Computed values

Crystal	Space group	Case	Functional	Remark	Result
Co8N	No. 225	in the Mn8N lattice	MACE-MPA-0 (machine-learned potential)	-	min. optical phonon freq. at Γ (imag. as negative) 98.52 cm^-1
La2LuNi2	No. 65	-	MACE-MPA-0 (machine-learned potential)	-	min. optical phonon freq. at Γ (imag. as negative) 51.04 cm^-1
Ta2NbWRu2	No. 65	-3% [001] uniaxial strain	DFT (PBEsol)	-	min. optical phonon freq. at Γ (imag. as negative) 101.2 cm^-1
CdHgZn2S4	No. 160	-	DFT (r2SCAN)	-	min. optical phonon freq. at Γ (imag. as negative) 26.42 cm^-1
Nb2CoIr3	No. 166	-	DFT (PBEsol)	-	min. optical phonon freq. at Γ (imag. as negative) -97.20 cm^-1
MnPtCu2	No. 139	+1.5% [110] uniaxial strain	PET-OMat-S (machine-learned potential)	-	min. optical phonon freq. at Γ (imag. as negative) 139.2 cm^-1
InSbS3	No. 36	+1.2% [010] uniaxial strain	PET-OMat-S+D3(BJ) (machine-learned potential)	-	min. optical phonon freq. at Γ (imag. as negative) 30.72 cm^-1
TaTiSi	I4/mmm	-	DFT (PBEsol)	-	min. optical phonon freq. at Γ (imag. as negative) 101.5 cm^-1; e-ph resistivity at 300 K (I ∥ ab) 16.92 μΩ cm; c-axis electron-phonon resistivity at 300 K 34.66 μΩ cm; λ 0.321; electron mean free path (EMFP) at 300 K 6.756 nm
antiperovskite Sc3InN	-	uniaxial [110] strain of -3.6%, laterally clamped	DFT (PBEsol)	-	min. optical phonon freq. at Γ (imag. as negative) 154.7 cm^-1
ordered Hg0.5Cd0.5S	No. 156	-	PET-OMAD-S (machine-learned potential)	-	min. optical phonon freq. at Γ (imag. as negative) 28.79 cm^-1
BaAl2S4	I422	-	MACE-MPA-0+D3(BJ) (machine-learned potential)	-	min. optical phonon freq. at Γ (imag. as negative) 34.77 cm^-1
Hf2CB	I41/amd	-	DFT (PBEsol)	-	min. optical phonon freq. at Γ (imag. as negative) 142.2 cm^-1; e-ph resistivity at 300 K (I ∥ ab) 6.883 μΩ cm; c-axis electron-phonon resistivity at 300 K 12.90 μΩ cm; λ 0.268; electron mean free path (EMFP) at 300 K 14.84 nm
HgHfF6	No. 148	-	DFT (PBEsol)	doubtful	min. optical phonon freq. at Γ (imag. as negative) 44.89 cm^-1
In2Al4N3As3	No. 156	-	MACE-MPA-0 (machine-learned potential)	-	min. optical phonon freq. at Γ (imag. as negative) 43.72 cm^-1
LaNbS4	C2/c	-	DFT (PBEsol)	-	min. optical phonon freq. at Γ (imag. as negative) 66.01 cm^-1
YPd	No. 63	-	hybrid DFT (HSE06)	-	min. optical phonon freq. at Γ (imag. as negative) 91.90 cm^-1